Computed values

1. KLuTe₂ (space group R3̄m): DFT-LDA average electron effective mass 0.42 m_0
2. thortveitite-type Sc₂Ge₂O₇ (space group C2/m): GGA-PBEsol volume 12.4 A^3/atom
3. NbMnCoPt (space group Pmmm): GGA-PBEsol total magnetic moment per atom 0.41 μB/atom
4. Pd₃Se₄ (space group Fd3̄m), keeping the Mn₃Se₄ lattice: MS2 electronic DOS in a window of about ±0.4 eV centered on the Fermi energy 0.506 states/eV per atom
5. RuPt3 (space group P4/nmm), at 10 GPa: GGA-PBEsol electronic DOS in a window of about ±0.2 eV centered on the Fermi energy 1.229 states/eV per atom
6. La2Y2In2O (space group I4/mmm), on the lattice of La2Sc2In2O: PBEsol+SOC (remark: doubtful: the average over energy may be far from the value at the Fermi level itself, and can even change the other way) electronic DOS in a window of about ±0.2 eV centered on the Fermi energy 0.699 states/eV per atom
7. FePt₃Mg₂ (space group P4/mmm): DFT-LDA total magnetic moment per atom 0.59 μB/atom
8. MgCd₃Hf₄N₈ (space group C2): TM (remark: doubtful: it includes the strain energy of another functional's geometry) formation energy -0.90 eV atom⁻¹
9. TiMoReS6 (space group P3m1): DFT-LDA total magnetic moment per atom 0.00 μB/atom
10. CsCuAs (space group C2/m), (100)-plane biaxial strain: -1%: r²SCAN+D3(BJ) calculated energy band gap 0.00 eV
11. Li₂HAsS₄ (space group P1): MACE-MPA-0 (machine-learned potential) minimum optical phonon frequency ω_min at the Γ point (imaginary modes negative) 90.33 cm^-1
12. ilmenite-type CuVO₃ (space group R3̄), uniaxially strained by +3% along [0001]: GGA-PBEsol E_strain 3.784 meV per atom, tension-positive uniaxial stress 4.631 GPa
13. Nb₄W₂Mo₃ (space group P3̄m1): SOGGA volume 16.2 A^3/atom
14. Be₆CdHgS₈ (space group F4̄3m): HSE06 hybrid DFT calculated minimum direct band gap 3.630 eV, optical transition energy (median) 8.037 eV
15. Fe8GaC4 (space group I4/m): r2SCAN meta-GGA total magnetic moment per atom 1.03 μB/atom
16. orthorhombic Cr₂B, (001)-plane biaxial strain: +2.4%: r2SCAN meta-GGA electronic DOS in a window of about ±0.4 eV centered on the Fermi energy 0.780 states/eV per atom, E_strain 21.34 meV per atom, average in-plane stress (σxx + σyy)/2 (tensile > 0) 14.72 GPa
17. Cr₃Ge (space group Fm3̄m): GGA-PBEsol (remark: doubtful) formation energy 0.03 eV atom⁻¹
18. BSiAsN₄ (space group R3): PET-OMat-S (machine-learned potential) shear modulus (VRH average) 75.44 GPa, Hill-averaged Young's modulus 198.5 GPa, elastic modulus C11 368.9 GPa, elastic modulus C12 96.05 GPa, elastic modulus C13 96.56 GPa, elastic modulus C33 303.9 GPa
19. BaYCuS₂Te (space group Cmcm): PET-OMAD-S (machine-learned potential) volume 26.3 A^3/atom
20. CoPtAs (space group P4/nmm): HSE06 hybrid DFT electronic DOS in a window of about ±0.2 eV centered on the Fermi energy 0.188 states/eV per atom
21. TaNb₇N₄ (space group P3m1): mBEEF calculated energy band gap 0.00 eV
22. PuTl₃ (space group Pm3̄m): HSE06 hybrid DFT (remark: doubtful: the result may have an error that comes from the set-up or the analysis) largest local spin magnetic moment μ_spin 5.408 μ_B
23. Ca2Al2S5 (space group P-3m1), on the lattice of Ca2Al2Se5: HLE16 average electron effective mass 0.40 m_0
24. Hf₃In (space group P6₃/mmc): optB86b-vdW electronic DOS in a window of about ±0.2 eV centered on the Fermi energy 0.845 states/eV per atom
25. SnHg₅S₃Te₃ (space group Cm): GGA-PBEsol electronic DOS in a window of about ±0.4 eV centered on the Fermi energy 0.315 states/eV per atom
26. Rb₂MnI₆ (space group Fm3̄m), keeping the K₂MnI₆ lattice: GGA-PBEsol electronic DOS in a window of about ±0.2 eV centered on the Fermi energy 0.298 states/eV per atom, spin polarisation of the electronic states near the Fermi level 16.95 %, largest local spin magnetic moment μ_spin 3.272 μ_B
27. CdHfN₂ (space group P3m1): SCAN+rVV10 hole conductivity effective mass (directional harmonic mean) 0.383 m_0
28. NbNi₄ (space group R3̄m): r2SCAN meta-GGA length of lattice vector a 2.602 Å, cell length c 31.19 Å, ρ_calc 8.928 g/cc, mean nearest-neighbor separation 2.485 Å
29. MgAg2ZrSe4 (space group I-4), +2.4% biaxial strain in the (001) plane: CHGNet 0.3.0+D3(BJ) (machine-learned potential) volume 27.2 A^3/atom
30. TaRuFeIn (space group F4̄3m): HISS minimum optical phonon frequency ω_min at the Γ point (imaginary modes negative) 166.3 cm^-1
31. Y₂BiC₂ (space group I4/mmm): r2SCAN meta-GGA calculated energy band gap 0.00 eV
32. Ca₂Cr₂O₅ (space group P4/mmm): HSE06 hybrid DFT (remark: not the ground state) largest local spin magnetic moment μ_spin 2.453 μ_B